First-principles data

* Al2SiO5 (Cmcm, No. 63), carriers: holes: a thermal average over PBEsol's bands (fitted to HSE06's) HSE06 hole conductivity mass m*_cond 1.959 m₀
* delafossite CuInO2 (R-3m), carriers: holes: a thermal average over PBEsol's bands (fitted to HSE06's, with spin-orbit coupling) HSE06 hole conductivity mass m*_cond 2.455 m₀
* InAl2Sb3 (Cmc21): a thermal average over PBEsol's bands (fitted to HSE06's, with spin-orbit coupling) HSE06 hole conductivity mass m*_cond 0.329 m₀
* 2H-MoS2 (P63/mmc, No. 194), carriers: holes: a thermal average over PBEsol's bands (fitted to HSE06's) HSE06 hole conductivity mass m*_cond 0.723 m₀
* wurtzite BeTe: a thermal average over PBEsol's bands (fitted to HSE06's, with spin-orbit coupling) HSE06 hole conductivity mass m*_cond 0.394 m₀
* Hg2GeSe4 (I-4, No. 82), carriers: holes: a thermal average over PBEsol's bands (fitted to HSE06's, with spin-orbit coupling) HSE06 hole conductivity mass m*_cond 0.687 m₀
* TlLaSe2 (R-3m), carriers: holes: a thermal average over PBEsol's bands (fitted to HSE06's) HSE06 hole conductivity mass m*_cond 0.325 m₀
* zinc-blende GaP (F-43m): a thermal average over PBEsol's bands (fitted to HSE06's, with spin-orbit coupling) HSE06 hole conductivity mass m*_cond 0.490 m₀
* CoVSi (F-43m, No. 216), carriers: holes: a thermal average over PBEsol's bands (fitted to HSE06's, with spin-orbit coupling) HSE06 hole conductivity mass m*_cond 1.378 m₀
* Rb2Sn2O3 (Pmmn): a thermal average over PBEsol's bands (fitted to HSE06's) HSE06 hole conductivity mass m*_cond 0.311 m₀
* Be3CdTe4 (I-42m, No. 121), carriers: holes: a thermal average over PBEsol's bands (fitted to HSE06's, with spin-orbit coupling) HSE06 hole conductivity mass m*_cond 0.396 m₀